{"formula": "C₂₆H₃₆N₄O₆", "sg": "P1̄", "xc": "r²SCAN+rVV10", "valence-band separation E_v1 − E_v2 [eV]": 0.01}
{"formula": "Cs₂I₆Na₃Tl", "sg": "C2/m", "xc": "r²SCAN+rVV10", "energy above hull (E_hull) [meV/atom]": 47, "crystal binding energy relative to isolated atoms [eV per atom]": 2.75, "theoretical density [g cm⁻³]": 4.37, "spin-orbit-corrected formation energy per atom [eV per atom]": -1.385}
{"formula": "Hf₂S₆Ti", "sg": "C2/m", "xc": "r²SCAN+rVV10", "in-plane m_e* [m₀]": 0.67, "density of states effective mass for electrons [m₀]": 2.3, "effective conduction band density of states (300 K) [cm^-3]": 8.6e+19, "ΔE to next CB [eV]": 0.43, "m_h [m₀]": 0.72, "effective hole mass in the layer plane [m₀]": 2.3}
{"formula": "CaMg3Rh", "sg": "P21/m", "xc": "r²SCAN", "bare Drude plasma energy [eV]": 4.38, "smallest principal Drude plasma energy ħω_p [eV]": 3.87, "energy of the lowest plasmon mode [eV]": 8.87, "Q_LSP (−ε′/ε″) at 633 nm": 1.1, "solar absorptance α_s (opaque) [%]": 28, "light transmittance τ_v of a 10 nm layer [%]": 37}
{"formula": "double perovskite IrNaO₆Sm₂", "xc": "r²SCAN", "Pugh ratio (K/G)": 2.25, "longitudinal wave velocity [km/s]": 5.06, "transverse acoustic velocity [km/s]": 2.68, "Debye sound velocity v_D [km/s]": 2.99, "Debye temperature [K]": 383, "κ_L,min [W m⁻¹ K⁻¹]": 1.1}
{"formula": "AuLiPbSe₂", "sg": "P2/c", "xc": "r²SCAN+rVV10", "mean Bader atomic volume of lithium [Å^3]": 3.9, "mean Bader atomic volume of lead [Å^3]": 25.8, "mean Bader atomic volume of gold [Å^3]": 29.3, "mean Bader atomic volume of selenium [Å^3]": 31.5}
{"formula": "AlF₅Tl₂", "sg": "Cmcm", "xc": "r²SCAN", "mean Bader atomic volume of thallium [Å^3]": 28.8, "mean Bader atomic volume of aluminum [Å^3]": 3.0, "mean Bader atomic volume of fluorine [Å^3]": 14.3}
{"formula": "Mn₃(PO₄)₂ (manganese(II) phosphate)", "sg": "P2₁/c", "xc": "r²SCAN+U", "Pugh ratio (K/G)": 2.47, "longitudinal wave velocity [km/s]": 6.07, "transverse acoustic velocity [km/s]": 3.12, "Debye sound velocity v_D [km/s]": 3.49, "Debye temperature [K]": 453, "κ_L,min [W m⁻¹ K⁻¹]": 1.3}
{"formula": "AgGeMg₂Se₄", "sg": "I4̄2m", "xc": "r²SCAN+rVV10", "Drude plasma frequency [eV]": 1.33, "√⟨v_F²⟩ [×10⁵ m/s]": 2.30, "λ × ρ_0 [×10⁻¹⁶ Ω m²]": 68.5, "plasma frequency along the direction where it is lowest [eV]": 0.88, "max. plasma freq. [eV]": 1.51, "ρ × λ (best axis) [×10⁻¹⁶ Ω m²]": 54.5}
{"formula": "Hf₃Lu₄O₁₂", "sg": "P1̄", "xc": "r²SCAN", "lutetium 5d occupation number per atom": 1.2, "band center ε_5d − E_VBM of occupied Lu states [eV]": -2.79, "lutetium 4f occupation number per atom": 14, "band center ε_4f − E_VBM of occupied Lu states [eV]": -1.52, "hafnium 5d occupation number per atom": 1.7, "band center ε_5d − E_VBM of occupied Hf states [eV]": -3.22}
{"formula": "spinel zinc aluminum selenide", "xc": "r²SCAN", "selenium electric field gradient (EFG) asymmetry parameter": 0.00}
{"formula": "PtCuZn2", "sg": "P4/mmm", "xc": "r²SCAN", "absolute value of the nuclear quadrupole coupling constant of zinc [MHz]": 11.9, "frequency of the uppermost Zn NQR line [MHz]": 3.51}